Simulation summary

ωB97X-D3(BJ) gives the reactant complex of the gas-phase oxidative addition Rh(hfac)(CO) + HI → RhH(hfac)I(CO) (singlet; hfac: hexafluoroacetylacetonate) a d(I–H) for the bond broken by the reaction of 1.61 Å, a MBO of the I–H bond that breaks in the reaction of 0.95, a separation of the rhodium and iodine atoms between which the reaction forms a bond of 2.58 Å, a Rh–I Mayer BO (bond made in the reaction) of 0.64, a separation of the rhodium and hydrogen atoms between which the reaction forms a bond of 3.15 Å and a Rh–H Mayer BO (bond made in the reaction) of 0.00.